Computed values

[PBEsol (partly with r2SCAN force constants) + T-matrix and Boltzmann transport] 4H-SiC, C-site Re, 4H polytype, quasi-cubic (k) C site, charge +3, Re relaxed off the site, no free-carrier scattering, 1e20 defects/cm³ (remark: the same calculation in r2SCAN missed its lab check on dopants that give free carriers; from a small supercell, whose images affect the defect strongly): average mass-only phonon-defect scattering rate at 2 THz = 5.4 ns⁻¹, average mass-only phonon-defect scattering rate at 3 THz = 79 ns⁻¹, average mass-only phonon-defect scattering rate at 4 THz = 790 ns⁻¹, average mass-only phonon-defect scattering rate at 6 THz = 120 ns⁻¹, average mass-only phonon-defect scattering rate at 8 THz = 60 ns⁻¹, average mass-only phonon-defect scattering rate at 12 THz = 87 ns⁻¹
[HSE06 (partly with r2SCAN force constants) + T-matrix and Boltzmann transport] ZnO, Zn-site Mn, charge +1, 4 unpaired electrons, no free-carrier scattering, 1e20 defects/cm³ (remark: the same calculation in r2SCAN missed its lab check on dopants that give free carriers; leaves out scattering by the defect's spin or reorientation; from a small supercell, whose images affect the defect strongly): average mass-only phonon-defect scattering rate at 1.5 THz = 0.021 ns⁻¹, average mass-only phonon-defect scattering rate at 2 THz = 0.073 ns⁻¹, average mass-only phonon-defect scattering rate at 3 THz = 0.89 ns⁻¹, average mass-only phonon-defect scattering rate at 4 THz = 2.1 ns⁻¹
[PBEsol (partly with r2SCAN force constants) + T-matrix and Boltzmann transport] GaInZnO4 (R3m), In-site Nb, ordered model, charge +2, no free-carrier scattering, 1e20 defects/cm³ (remark: the same calculation in r2SCAN missed its lab check on dopants that give free carriers; the change in the bonds probably reaches beyond the atoms calculated; the real, disordered material conducts heat much less well): average mass-only phonon-defect scattering rate at 3 THz = 10 ns⁻¹
[HSE06 (partly with r2SCAN force constants) + T-matrix and Boltzmann transport] AlN, Al-site Co, charge +1, 5 unpaired electrons, no free-carrier scattering, 1e20 defects/cm³ (remark: the same calculation in r2SCAN missed its lab check on dopants that give free carriers; leaves out scattering by the defect's spin or reorientation): average mass-only phonon-defect scattering rate at 2 THz = 0.18 ns⁻¹, average mass-only phonon-defect scattering rate at 3 THz = 1.1 ns⁻¹, average mass-only phonon-defect scattering rate at 4 THz = 4.9 ns⁻¹, average mass-only phonon-defect scattering rate at 6 THz = 74 ns⁻¹, average mass-only phonon-defect scattering rate at 8 THz = 54 ns⁻¹, average mass-only phonon-defect scattering rate at 12 THz = 45 ns⁻¹
[HSE06 (partly with r2SCAN force constants) + T-matrix and Boltzmann transport] bixbyite In2O3, In-site Ru, S6-symmetric In site, charge +2, 3 unpaired electrons, no free-carrier scattering, 1e20 defects/cm³ (remark: the same calculation in r2SCAN missed its lab check on dopants that give free carriers; leaves out scattering by the defect's spin or reorientation; the change in the bonds probably reaches beyond the atoms calculated): average mass-only phonon-defect scattering rate at 0.5 THz = 0.00021 ns⁻¹, average mass-only phonon-defect scattering rate at 1 THz = 0.0034 ns⁻¹, average mass-only phonon-defect scattering rate at 1.5 THz = 0.018 ns⁻¹, average mass-only phonon-defect scattering rate at 2 THz = 0.069 ns⁻¹, average mass-only phonon-defect scattering rate at 3 THz = 1.1 ns⁻¹, average mass-only phonon-defect scattering rate at 4 THz = 1.7 ns⁻¹